First-principles data

underdense amorphous InGaZnO₄ of density 5.24 g/cm³, Zn atom (bonded to 4 O and 1 H; to 4 O without the defect; 1.94 Å from the defect) at an O vacancy holding one H (charge -1; as H on metal; the missing O was bonded to 1 In, 2 Ga and 1 Zn; nearest metals Zn at 1.6 Å, In at 2.0 Å, Ga at 2.3 Å, In at 3.2 Å and Ga at 3.4 Å)
functional: r2SCAN
remark: not checked against measurements; a learned potential made the glass; it may ionize in a larger cell; metals trap two of the electrons, and in HSE06 such forms are almost never as stable as charge +1; without the cell's charged background, about 0.2 eV higher per unit of positive charge; with the core hole its sign may differ
initial-state ΔBE(Zn 1s) vs. the Zn mean in the defect-free film: -0.10 eV
initial-state ΔBE(Zn 1s) vs. the same atom without the defect: -0.37 eV